Computed values

rev-vdW-DF2//r2SCAN+rVV10 run on otherwise clean Ge(001)-(2×1) with the first atom dimerised to one Ga atom, reaction H* + H* → H2(g) (recombinative desorption) at neighbouring atoms of two dimers in one row (Ge-H and Ge-H), surface cell area 2.56 nm² (remark: not checked against measurements) finished: reaction energy (to the separated products) = 0.77 eV, reaction energy (to the adsorbed products, before desorption) = 0.83 eV
HSE run on amorphous InGaZnO4 capped with amorphous SiO2, O atom (bonded to 1 H at 0.97 Å, 1 Ga at 1.89 Å and 1 In at 2.22 Å; bonded to the added H; 6.3 Å into the amorphous InGaZnO4 from the interface) at C on O's site with added H (charge +7; 4.5 Å into the amorphous InGaZnO4 from the interface) in a stack (remark: one small model of the interface; includes a wider rearrangement of the stack; an unsure alignment; atoms move off their sites) finished: intrinsic-atomic-orbital (IAO) charge of O (ground state) = -0.75 e
HISS run on V_O–N pair near the amorphous SiO2/1L MoS2 heterointerface, 1.8 Å into the a-SiO2 from interface 1 (remark: one site in one model; not checked against measurements) finished: binding energy (positive if bound) relative to a free N atom (charge 0 before and after) = 5.32 eV, binding energy (positive if bound) relative to a free N atom (Fermi level at mid-gap of monolayer MoS2) = 5.32 eV, binding energy (positive if bound) relative to a free N atom (Fermi level at the CBM of monolayer MoS2) = 6.19 eV
r2SCAN+rVV10 run on Si52N56H16 supercell representing Si-rich amorphous SiN:H with 13 at% H, reaction Si-H + HCl → Si-Cl + H2 of one molecule with one Si-H bond, for one typical 1.49 Å Si–H bond, with the attacked Si bonded to 1 H, 1 N and 2 Si, and the leaving H to 1 Si (remark: not checked against measurements; the glass is a bond-switching model) finished: energy of the molecule beside the bond before it reacts (relative to the free gas and the empty glass) = -0.10 eV
r²SCAN run on β-Ga2O3 (C2/m) with I on 5.56% of the O sites (3.2×10²¹ cm⁻³), periodic array of neutral dopants, site beside 3 Ga (1 of them tetrahedral), at the undoped r2SCAN lattice (remark: not checked against measurements) finished: mean linear lattice strain if the cell were freed = 2.740 %, lattice strain along a if the cell were freed = 2.924 %, lattice strain along b if the cell were freed = 2.193 %, lattice strain normal to a and b if the cell were freed = 3.102 %, linear lattice strain per dopant density = 8.64 Å³, calculated change in the band gap from the dopants' lattice strain alone = -0.665 eV
ωB97M-V/C-PCM//B3LYP-D4 run on Sn(OH)3–OGa(OH)2(H2O) model cluster of an In-, Ga-, Zn- or Sn-containing oxide (e.g. IGZO, ITO) undergoing Sn–O bond cleavage by HF2⁻ in water, with 3 extra explicit water molecules and 1 M etchant, route where the new group first attaches to the metal (remark: this method missed its lab check; the metal has fewer neighbors than in many solids, so may react far more easily than its film; the metal may hold too few waters; ωB97M-V's barriers on metals are below measured ones; forms with a further bridge, which can be much lower, were left out) finished: Gibbs energy barrier at 25 °C (largest rise from the reactants or any minimum reached first) = 39.1 kJ/mol, log10 of the Eyring rate per bond in s⁻¹ (25 °C, 1 mol/L of etchant) = 5.9
r2SCAN+rVV10 run on hydroxylated monoclinic-phase ZrO2(-111) at 4.5 bridging OH per nm², reaction O-AlEt2* + H2O → O-AlEt(OH)* + C2H6 (co-reactant's ligand exchange; following O-H* + AlEt3 → O-AlEt2* + C2H6; the grafted Al is bonded to two O of the surface), 1.33 nm² surface cell (remark: not checked against measurements) finished: adsorption energy before reaction (negative if bound) = -1.40 eV, reaction energy (from the separated reactants to the separated products, at the best site found) = -2.34 eV
rev-vdW-DF2 run on Mo(C6H6)2 on β-Mo2N(001) with both Mo and N atoms in the terminating layer (remark: this method missed its lab check on binding energies; an adsorbed state has a lower form, perhaps behind a barrier) finished: harmonic free energy of adsorption at 10 Pa (300 °C) = -0.17 eV, harmonic free energy of adsorption at 10 Pa (400 °C) = 0.10 eV
r2SCAN on HSE06 geometries run on cubic Y2O3 (Ia-3, #206), Si(Y)-Zr(Y) pair, charge +1, spin 1/2, on the Y site with 6 O at a mean 2.28 Å and the Y site with 6 O at a mean 2.28 Å, about C1 symmetry, nucleus: Si with 4 O at 1.66 to 1.69 Å, part of the defect, 3.84 Å from the atom with the most spin (remark: this charge is never the stable one) finished: net spin on the atom (in its Voronoi cell) = 0.006 electrons
RPBE//rev-vdW-DF2 run on acac dissociation from adsorbed Rh(acac)(CO)2 into Rh(CO)2* + acac* on Zn-precovered Rh(111) (15.9 Zn/nm²), 1.57 nm² cell, acac: acetylacetonate (remark: the saddle is mainly another motion than the bond's breaking; the reactant is unbound in this method, so this means little) finished: activation barrier from the adsorbed reactant = 0.60 eV
r2SCAN+rVV10 run on Nb(110) with 0.8×10¹⁴ Br/cm² on its terrace, etch step *NbBr2 + *Br → NbBr3(g) (the Nb is an adatom, and takes Br from the terrace), surface unit cell of 1.23 nm² (remark: the open-shell product is less sure) finished: zero-point correction to the reaction energy (to the separated products) = -0.04 eV
PBEsol on r2SCAN geometries run on Bi_Ti in a-TiSi, mean across local environments, one per site (remark: not checked against measurements; a learned potential made the glass; some hops differ from the host atom's; sites were chosen for an easy hop of the host's atom) finished: binding energy to a neighbouring Ti vacancy (positive if they attract) = 0.22 eV
rev-vdW-DF2 run on the reaction Mo(C6H6)2(g) + 2 SiH3N(CH3)2(g) → MoSi2(s) + 2 C6H6(g) + 2 CH3NCH2(g) + 4 H2(g) (remark: this method missed its lab check, putting depositions too far uphill) finished: electronic reaction energy = -0.31 eV, reaction free energy with each gas at 1 bar (200 °C) = -3.77 eV, reaction free energy with each gas at 1 bar (300 °C) = -4.39 eV, reaction free energy with each gas at 1 bar (400 °C) = -5.02 eV
rev-vdW-DF2 run on CH3 adsorbed on Al/Rh-terminated RhAl(110) precovered with 5.9 Cl per nm², 1.01 nm² cell (remark: this method missed its lab check on clean surfaces) finished: adsorption energy (negative if bound) = -1.58 eV, change in adsorption energy from the clean surface (positive if weaker) = 0.35 eV
r²SCAN run on YSi (Cmcm, #63), O(i)-V(Si) pair finished: relaxation volume (192-site supercell) = 4.7 Å³, distance from the defect atom to the nearest Y atom = 2.18 Å, distance from the O defect atom to the center of the vacant site = 2.35 Å, Bader charge of the O defect atom = -1.44 e
RPBE ΔSCF on r2SCAN+rVV10 geometries run on bare Al(111) slab, Ti atom (bonded to 4 N, and to 2 Al of the surface) of intact adsorbed Ti(NMe2)4, coverage = 0.91/nm2 (remark: not checked against measurements; partly dissociated, with a bond stretched by over 18%; less sure for a transition metal in a compound) finished: core-level Ti 2p3/2 binding-energy shift (relative to Ti bonded to 4 N in gaseous Ti(NMe2)4, after adding the adsorbate-free surface's work function) = -1.31 eV
r²SCAN run on amorphous In-Ga oxide (In:Ga = 1:2), In atom (bonded to 5 O at 2.09 to 2.21 Å), defect-free, quenched sample 5 (remark: such values missed their lab check, which had only other elements; a learned potential made the glass) finished: quadrupole coupling C_Q of ¹¹⁵In = 336 MHz, field-gradient asymmetry η = 0.43
rev-vdW-DF2 run on bare molybdenum (110) substrate, band of the symmetric stretch of H bonded to Mo and Si (mixed with the antisymmetric stretch of H bonded to Mo and Si; 4 modes per cell) at the reacting site after the step Si2H6 → SiH3* + SiH3*, 1.1 nm² supercell (remark: such values missed their lab check in r2SCAN+rVV10; the product may have lower forms) finished: harmonic wavenumber (intensity-weighted mean) = 1456 cm-1
HSE06 on r2SCAN geometries run on amorphous In-Ga-Zn oxide (In:Ga:Zn = 2:1:1), O atom (bonded to 3 In and 1 Zn at 2.04 to 2.26 Å), defect-free, quenched sample 8 (remark: such values missed their lab check; a learned potential made the glass) finished: quadrupole coupling C_Q of ¹⁷O = -3.76 MHz
r2SCAN+rVV10 run on fluorinated ZnO(10-10) (wurtzite) with F at 11.9 per nm², surface O atom (bonded to H and 3 Zn; donating an H bond to O; 1.8 Å below the adsorbate-free surface's top heavy atom) beside reacted acetylacetone (enol) (split into C5H7O2 (on Zn) and H (on O)), coverage = 0.75/nm2 (remark: the surface is metastable, as it has a lower form; other products may be lower) finished: bond length O-H = 1.02 Å, shortest bond length O-Zn = 1.96 Å, longest bond length O-Zn = 2.05 Å, hydrogen-bond length from H to its acceptor (donated to O) = 1.51 Å
HSE06-D3(BJ)//r2SCAN+rVV10 run on amorphous Al2O3 surface bearing 7.2 OH per square nanometre, etch step *Al + *OH + HF(g) → *Al-F + H2O(g) (HF turning OH into H2O), surface unit cell of 1.11 nm² (remark: not checked against measurements; a barrierless path may exist; one patch of a glass that a learned potential made; other bonds change too; the surface is metastable, as it has a lower form) finished: activation barrier (from the adsorbed state) = 0.32 eV, transition-state energy (relative to the separated reactants) = -0.63 eV, reverse barrier (from the adsorbed products) = 0.10 eV
rev-vdW-DF2 run on the reaction SiHCl3* → SiHCl2* + Cl* on Ni/Si-terminated NiSi(111) precovered with 1.9 acac per nm², 1.54 nm² cell, acac: acetylacetonate (remark: this method missed its lab check on clean surfaces' barriers; the path may rise further; only an estimate, as no saddle converged) finished: activation barrier from the adsorbed reactant = 0.40 eV, reverse activation barrier from the separately adsorbed products = 1.58 eV, energy of the transition state relative to the gas-phase reactant = -0.08 eV
GGA-PBEsol run on ZrSi2 (Cmcm), randomly placed C atoms on Si sites, 5.9 per 100 lattice sites, or 9% of the Si sites finished: density = 5.03 g/cm³, volume change from the perfect crystal with as many sites (uncertain by 0.5 points or more) = -2.4 %
PBE0-D3(BJ)/SMD//B3LYP-D4 with no outer waters run on aqueous ligand exchange reaction [MoO4]²⁻ + H3PO4 → [MoO3(HPO4)]²⁻ + H2O, ligand, in any protonation state: phosphate (remark: not checked against measurements, and ωB97M-V/SMD's mean absolute error on binding constants is 9.3 log units) finished: log10 of the equilibrium constant at 25 °C = 9.2
binary-encounter-Bethe (BEB) theory on Hartree-Fock orbitals with an ωB97M-V threshold run on gaseous GeF3I, name: trifluoroiodogermane (remark: this method missed its lab check) finished: peak total electron-impact ionization cross section = 9.33 Å²
LC-ωPBE-D3(BJ)/SMD//B3LYP-D4 run on the aqueous cleavage of the Zr-O bond of Zr(OH)3-OZr(OH)3 (a cluster model of ZrO2) by OH⁻, 6 further explicit waters, etchant at 1 mol/L, hydrolysis (remark: this method missed its lab check; the change with temperature is unreliable; the metal has fewer neighbors than in many solids, so may react far more easily than its film; the metal may hold too few waters; ωB97M-V's barriers on metals are below measured ones; forms with a further bridge, which can be much lower, were left out) finished: log10 of the Eyring rate per bond in s⁻¹ (80 °C, 1 mol/L of etchant) = 6.4
rev-vdW-DF2 run on the reaction Al(C2H5)* + H* → Al* + C2H6* on Al-terminated NiAl(100) finished: Al-C distance in the transition state (breaking bond) = 2.21 Å, C-H distance in the transition state (forming bond) = 1.52 Å, magnitude of the transition state's imaginary frequency (rigid slab) = 1377 cm-1, net Bader charge on the adsorbate in the transition state = -0.37 e, zero-point correction to the forward barrier = -0.03 eV
PBEsol + harmonic transition-state theory on rescaled r2SCAN geometries and vibrations run on CoSi (P213, #198), Br(i) migration, via a kick-out step in which Br replaces a lattice Co atom (remark: not checked against measurements; the small cell strains the interstitial, raising its energy; the small cell strains the saddle, raising its energy; one saddle of the network is mostly a move of host atoms, with an assumed prefactor; an unconverged hop may be higher; most of the impurity would be trapped at vacancies, so a measured diffusivity would be lower) finished: log10 of the diffusivity in m²/s (100 °C) = -20.6, log10 of the diffusivity in m²/s (400 °C) = -14.7, log10 of the diffusivity in m²/s (800 °C) = -12.0, activation energy of diffusion (Arrhenius slope at 400 °C) = 0.97 eV, log10 of the diffusion prefactor D0 in m²/s (400 °C) = -7.4
HSE06 on r2SCAN geometries run on GaN (P63mc, #186), Ga-site Sn at an a-type TED, Burgers vector 1/3⟨11-20⟩, line along [0001], glide plane (1-100), core structure: 8 ring, one defect per 10.4 Å of line (remark: the same calculation in r2SCAN missed its lab check in Si; the clean core has a lower form, which was corrected for) finished: binding energy to the dislocation (positive if they attract, charge +1) = 1.16 eV
rev-vdW-DF2//r2SCAN+rVV10 run on initially bare ZrN(100), after adsorbing 14.3 O per nm², reaction 1/2 O2(g) → O(surface), 0.84 nm² cell (remark: not checked against measurements; a rebuilt layer, which a real surface needn't reach; the slab may be too thin) finished: mean reaction energy (from zero up to this coverage) = -3.58 eV, mean reaction energy (from 9.5 per nm² up to this coverage) = -3.02 eV
r²SCAN run on gallium zinc oxide (amorphous, 1 Ga per 5 Zn), Zn atom (bonded to 4 O at 1.90 to 2.03 Å) (the higher in coupling of 2 such), quenched, defect-free, sample ID 4 (remark: such values missed their lab check; a learned potential made the glass) finished: quadrupole coupling C_Q of ⁶⁷Zn = 17.8 MHz, field-gradient asymmetry η = 0.53
DD-PBE0 on HSE06 geometries run on 4H-SiC, Ga(Si)-Mg(Si) pair, 4H polytype, charge 0, spin 3/2, on the hexagonal site of Si and the quasi-cubic site of Si, about Cs symmetry, nucleus: Ga with 4 C at 1.99 Å, part of the defect, 1.99 Å from the atom with the most spin finished: quadrupole coupling eQVzz/h of ⁶⁹Ga = 9.12 MHz, net spin on the atom (in its Voronoi cell) = 0.011 electrons